Cr₃Ni₃C in Fd3̄m, u: 4.7, double counting: fixed, bands: pbesol, kelvin: 600; PBEsol+DMFT at 600 K with U = 4.7 eV and a fixed double counting; DMFT magnetic-ion character of the band-edge states (lesser of the two edge values, 0 if there is no gap or a broad band defines it): 0.00 %
Cr₉Te in P3̄m1, double counting: fixed, bands: r2scan, kelvin: 600; r2SCAN+DMFT at 600 K with a fixed double counting; DMFT magnetic-ion character of the band-edge states (lesser of the two edge values, 0 if there is no gap or a broad band defines it): 0.00 %; mean long-time local moment on chromium in dynamical mean-field theory: 0.21 μB
MnRu in Pm3̄m, double counting: fixed, bands: r2scan, kelvin: 600; r2SCAN+DMFT at 600 K with a fixed double counting; DMFT magnetic-ion character of the band-edge states (lesser of the two edge values, 0 if there is no gap or a broad band defines it): 0.00 %
CoPdCu₆ in Fm3̄m, double counting: fixed, bands: r2scan, kelvin: 600; r2SCAN+DMFT at 600 K with a fixed double counting; DMFT magnetic-ion character of the band-edge states (lesser of the two edge values, 0 if there is no gap or a broad band defines it): 0.00 %